Computed values

| formula | symmetry | case | functional | result |
|---|---|---|---|---|
| Fe2Co2Ni5 | C2/m, monoclinic | - | r²SCAN | electronic DOS at the Fermi energy 0.76 per eV per atom |
| Fr2PtP2 | Cmcm, orthorhombic | - | r2SCAN+rVV10 shifted to the HSE06 gap | n∞ 2.69; ε∞ 7.24; index of refraction at 589 nm 3.51; Δn (long-wavelength limit) 0.422; birefringence at 589 nm 1.133; direct-transition absorption onset at α = 1 × 10⁴ cm⁻¹ 2.06 eV |
| EuGe2VO7 | C2, monoclinic | - | r2SCAN+U | mean Bader charge on europium atoms 2.02 e; mean Bader charge on germanium atoms 2.48 e; mean Bader charge on vanadium atoms 2.12 e; mean Bader charge on oxygen atoms -1.30 e |
| KNaCo2Cl6 | C2/c | - | r2SCAN+U+rVV10 | convex hull distance ΔE_hull 82 meV per atom; density ρ 2.38 g/cc |
| CsCl-type PuTe | - | - | r2SCAN+rVV10 | DOS(EF) (with SOC) 0.94 per eV per atom |
| Cs3NiCl5 | C2/m, monoclinic | - | r2SCAN+U+rVV10 | rate of change of the band gap with pressure -68.3 meV/GPa; calculated volumetric deformation potential of the energy gap 1.11 eV; calculated change in the smallest direct energy gap per unit volumetric strain 1.13 eV; log-log slope of magnetic moment versus volume -0.01; K 16.2 GPa |
| Na2LiF3 | Immm | - | r²SCAN | cell volume per atom 10.8 Å³/atom |
| YRh2Zn4 | P42/mnm, tetragonal | - | r²SCAN | color coordinate L* 82; CIELAB a* 1; CIELAB b* 2; C*ab 2 |
| Sr3N2 | R-3, rhombohedral | - | r²SCAN | interband part of Im ε(ω) at a photon energy of 3 eV 4.2; interband part of Im ε(ω) at a photon energy of 5 eV 2.6 |
| Li2W(PO4)2 | P21/c | - | r2SCAN+U | abs(m_spin) on W (SOC) 0.97 μ_B; total spin moment (SOC included) 1.96 μB per formula unit |
| Sn4Sb2P | R-3m, rhombohedral | 119Sn nuclear gamma resonance (NGR) spectrum | r2SCAN+rVV10 | average isomer shift relative to CaSnO3 or SnO2 2.72 mm/s |
| CsCu4Se3 | P4/mmm, tetragonal | - | r²SCAN | Cu 3d partial density of states at the Fermi level per eV per Cu atom 0.41; Se 4p partial density of states at the Fermi level per eV per Se atom 0.61 |